ScNa2AsSe2S2 (P2/m, #10) by PET-MAD-S 1.6 (machine-learned potential) -> bulk modulus 49 GPa
SnLu3C (Pm-3m, #221) by PET-OMat-S (machine-learned potential) -> bulk modulus 89 GPa
Hg6S5Te (R3) by Stillinger-Weber (force field) -> bulk modulus 63 GPa
TiTaBa2O6 (P4/mmm, #123) by r²SCAN -> bulk modulus 181 GPa
In6CuCo5 (Cmmm, #65) by SevenNet-0 (machine-learned potential) -> bulk modulus 123 GPa
Hg2CdMgS4 (Pmm2, #25) by GGA-PBEsol -> bulk modulus 60 GPa
Ga2F3 (C2/m) by PET-MAD-S 1.6 (machine-learned potential) -> bulk modulus 48 GPa
Li2CsICl2 (I-42m) by GGA-PBEsol -> bulk modulus 15 GPa
Zn2Pd3NiCa4 (C2, #5) by GGA-PBEsol -> bulk modulus 70 GPa
Al3NiNb2 (R-3m, #166) by MACE-MPA-0 (machine-learned potential) -> bulk modulus 162 GPa
BaTa7O9 (P4/mmm) by GGA-PBEsol -> bulk modulus 236 GPa
In2SnAs (P63/mmc) by HSE -> bulk modulus 51 GPa